Computed values

We ran r2SCAN+rVV10 on MgTi2N2Cl4 (C2/m) and found that its volume is 20.3 Å³ per atom.
We ran r2SCAN on Li17Sr2 (C2/m) and found that its volume is 25.1 Å³ per atom.